compound; system; functional; result
gaseous CH4⁺; doublet, cation of: methane; ωB97X-D3(BJ); "shortest central atom–ligand distance d(C–H) 1.085 Å; longest C(center)–H(ligand) distance 1.188 Å; θ_min(H–C–H) 57 deg; widest angle at carbon between two C–H bonds 125 deg"
gaseous cyclo[C(CH3)CH2CH2CH2CH]; -; PBE0-D3(BJ); "d_min(C-H) 1.080 Å; max. C-H bond length 1.10 Å; d_min(C-C) 1.330 Å; maximum C-C bond length 1.54 Å"
gaseous CH3CHNH; -; PBE0-D3(BJ); "d_min(C-H) 1.090 Å; max. C-H bond length 1.10 Å; C-C distance 1.49 Å; C-N internuclear distance 1.26 Å; N-H internuclear distance 1.02 Å"
gaseous NiPr2⁺; singlet, rearranged, cation of: diisopropylaminyl radical; ωB97X-D3(BJ); "d_min(C–H) 1.093 Å; shortest C-C distance 1.481 Å; d_min(C–N) 1.281 Å"